Calculated properties

r2SCAN+rVV10 gives Yb3Cu3(TeO3)4Cl6 (space group P2/c, no. 13) an enthalpy of formation of -1.76 eV per atom.
r2SCAN+rVV10 gives ScPSe4 (space group P-1, no. 2) a volume per atom of 25.2 Å³ per atom.
r2SCAN+rVV10 gives C32H32N2 (space group P-1, no. 2) a mean net atomic charge of C from Bader analysis of 0.05 e, a mean net atomic charge of H from Bader analysis of 0.03 e and a mean net atomic charge of N from Bader analysis of -1.27 e.
DFT-r2SCAN gives Hf2IrIn (space group P4/mmm, no. 123) a size of the spin moment per hafnium atom with spin-orbit interaction included of 0.15 μ_B.